{"compound": "orthorhombic Cd3TeS2", "space_group": "Fdd2", "system": "F substituting for S (FS), 8a (0, 0, 0.64)", "method": "HSE", "trap level Et − Ev (1+/0) [eV]": 1.65, "trap depth Ec − Et (1+/0) [eV]": 0.02}
{"compound": "Cu2AlBSe4", "space_group": "I-4", "system": "V on Cu's site, site 2a at 0 0 0", "method": "r2SCAN with HSE06 band edges", "trap level Et − Ev (1-/2-) [eV]": 2.33, "trap depth Ec − Et (1-/2-) [eV]": 0.30}
{"compound": "monoclinic ZrO2", "space_group": "P21/c", "system": "complex of Ca substituting for Zr and Mg substituting for Zr (CaZr–MgZr)", "method": "r²SCAN", "remark": "the host may rearrange around Ca_Zr–Mg_Zr(-2)", "trap level Et − Ev (2-/4-) [eV]": 1.21}
{"compound": "Bi2S6O21", "space_group": "P-1", "system": "O vacancy, site 2i at 0.23 0.7 0.03", "method": "r2SCAN with HSE06 band edges", "remark": "further charges may be stable", "trap level Et − Ev (1-/2-) [eV]": 5.05, "trap depth Ec − Et (1-/2-) [eV]": 0.91}
{"compound": "β-Si3N4", "space_group": "P63/m", "system": "complex of P substituting for Si and an interstitial H atom (P_Si–H_i)", "method": "HSE", "trap level Et − Ev (2+/0) [eV]": 2.30, "trap depth Ec − Et (2+/0) [eV]": 3.48, "trap level Et − Ev (0/2-) [eV]": 4.32, "trap depth Ec − Et (0/2-) [eV]": 1.46}
{"compound": "tetragonal ordered Ga0.5Al0.5P", "space_group": "P-4m2", "system": "P-on-Al antisite (PAl)", "method": "r2SCAN with HSE06 band edges", "trap level Et − Ev (2+/1+) [eV]": 1.16, "trap depth Ec − Et (2+/1+) [eV]": 1.13, "trap level Et − Ev (1+/0) [eV]": 1.46, "trap depth Ec − Et (1+/0) [eV]": 0.82, "trap level Et − Ev (0/1-) [eV]": 2.17, "trap depth Ec − Et (0/1-) [eV]": 0.12}
{"compound": "Sr2ZnO3", "space_group": "Pnma", "system": "O vacancy, site 4c at 0.17 0.25 0.77", "method": "DD-RSH-CAM", "remark": "further charges may be stable", "trap level Et − Ev (2+/1+) [eV]": 3.62, "trap depth Ec − Et (2+/1+) [eV]": 2.16, "trap level Et − Ev (1+/0) [eV]": 4.12, "trap depth Ec − Et (1+/0) [eV]": 1.66}
{"compound": "ilmenite-type MgSiO3", "system": "Ni substituting for Mg (NiMg)", "method": "r2SCAN with HSE06 band edges", "trap level Et − Ev (2+/1+) [eV]": 1.14, "trap depth Ec − Et (2+/1+) [eV]": 6.99, "trap level Et − Ev (1+/0) [eV]": 1.54, "trap depth Ec − Et (1+/0) [eV]": 6.60, "trap level Et − Ev (0/1-) [eV]": 6.04, "trap depth Ec − Et (0/1-) [eV]": 2.10}
{"compound": "cubic diamond (C)", "system": "complex of a substitutional N impurity and a substitutional S impurity (NC–SC)", "method": "HSE", "trap level Et − Ev (2+/1+) [eV]": 0.60, "trap depth Ec − Et (2+/1+) [eV]": 4.71}
{"compound": "β-Ga2O3", "system": "complex of C substituting for O and Ti substituting for Ga (CO–TiGa)", "method": "PBE0", "remark": "the host may rearrange around C_O–Ti_Ga(+5); C_O–Ti_Ga(+5) may not be converged", "trap level Et − Ev (5+/3+) [eV]": 2.13}
{"compound": "Ba3Sn2O7", "space_group": "I4/mmm", "system": "Al on Sn's site", "method": "HSE", "trap level Et − Ev (0/1-) [eV]": 0.97, "trap depth Ec − Et (0/1-) [eV]": 2.57}
{"compound": "monoclinic CdAg2SiTe2Se2", "space_group": "C2", "system": "N substituting for Te (NTe)", "method": "HSE", "trap level Et − Ev (0/1-) [eV]": 0.07, "trap depth Ec − Et (0/1-) [eV]": 1.26}
{"compound": "zinc-blende BeSe", "space_group": "F-43m", "system": "N on Se's site", "method": "r2SCAN with HSE06 band edges", "trap level Et − Ev (0/1-) [eV]": 0.20, "trap depth Ec − Et (0/1-) [eV]": 3.29}
{"compound": "Aurivillius-phase W2Bi2O9", "space_group": "Pbcn", "system": "W vacancy (VW)", "method": "HSE", "trap level Et − Ev (1-/2-) [eV]": 1.61, "trap depth Ec − Et (1-/2-) [eV]": 1.95, "trap level Et − Ev (2-/3-) [eV]": 2.21, "trap depth Ec − Et (2-/3-) [eV]": 1.35}
{"compound": "hexagonal Li3P", "system": "vanadium substituting for Li, 4f (1/3, 2/3, z) with z = 0.58", "method": "r2SCAN with HSE06 band edges", "trap level Et − Ev (2+/1+) [eV]": 0.39, "trap depth Ec − Et (2+/1+) [eV]": 0.92, "trap level Et − Ev (1+/0) [eV]": 1.30, "trap depth Ec − Et (1+/0) [eV]": 0.01}
{"compound": "stibioclaudetite (SbAsO3)", "space_group": "P21/c", "system": "Sb vacancy", "method": "r2SCAN+rVV10 with HSE06 band edges", "remark": "further charges may be stable", "trap level Et − Ev (1+/1-) [eV]": 1.84, "trap depth Ec − Et (1+/1-) [eV]": 2.65, "trap level Et − Ev (1-/3-) [eV]": 2.22, "trap depth Ec − Et (1-/3-) [eV]": 2.28}